Task: estimate the r2SCAN+rVV10 on r2SCAN geometries result for (100) cleavage through a layer of substitutional Fe on Mo sites in molybdenum (Mo) [No. 229] (1 Fe per 4 primitive in-plane unit cells (planar density 2.52 × 10¹⁴ cm⁻²), electrically neutral cell, fracture plane between layers initially 1.58 Å apart) (remark: the same calculation in r2SCAN missed its lab check; not fully relaxed; r2SCAN probably overstates the clean faces' magnetism).
Answer: segregation energy per Fe atom from the bulk to the relaxed fracture surface (negative for an embrittler) -0.97 eV and change in relaxed work of separation ΔW_sep/W_sep,0 relative to the pure crystal -5.2 %